First-principles data

- monoclinic HfO2 (space group P21/c), Mg on Hf's site next to Si on Hf's site, charge -1, spin 1/2, about C1 symmetry, nucleus: O with 1 Si at 1.83 Å and 2 Hf at 2.10 to 2.11 Å, 2.47 Å from the atom with the most spin: PBEsol on HSE06 geometries (remark: this charge is never the stable one) a_iso(¹⁷O) -2.99 MHz, electron–nuclear dipolar coupling constant T for ¹⁷O (A∥ = A_iso + 2T) -4.81 MHz, quadrupolar coupling constant χ of oxygen-17 -2.57 MHz, integrated spin magnetization in the atom's Voronoi volume 0.029 electrons
- sapphire (Al2O3), O-La pair (O_i–La_Al), charge +1, spin 1/2, about C1 symmetry, nucleus: O with 3 Al at 1.81 to 1.93 Å and 1 La at 2.16 Å, 2.4 Å from the atom with the most spin: HSE06 a_iso(¹⁷O) -4.35 MHz, electron–nuclear dipolar coupling constant T for ¹⁷O (A∥ = A_iso + 2T) -3.89 MHz, quadrupolar coupling constant χ of oxygen-17 3.32 MHz, asymmetry of the EFG tensor 0.81, integrated spin magnetization in the atom's Voronoi volume 0.018 electrons, l = 0 projected spin population in the atom's PAW sphere 0.001 electrons